Simulation summary

compound; case; functional; principal ¹³C hyperfine value (smallest in size) [MHz]; principal ¹³C hyperfine value (middle in size) [MHz]; principal ¹³C hyperfine value (largest in size) [MHz]; core-polarization part of the isotropic ¹³C hyperfine coupling [MHz]
diamond (C); defect pair of magnesium at a substitutional site and oxygen at a substitutional site (Mg(C)–O(C)), charge +2, spin 1, about C3v symmetry, nucleus: C with 4 C at 1.53 to 1.54 Å, 3.71 Å from the atom with the most spin, mean of 6 alike; HSE06; 1.52; 1.64; 4.07; -0.68
3C-SiC; silicon-site molybdenum (Mo(Si)), 3C polytype, charge 0, spin 1, about Td symmetry, nucleus: C with 4 Si at 1.89 Å, 3.62 Å from the atom with the most spin, mean of 12 alike; HSE06; -0.55; 0.57; -0.59; 0.02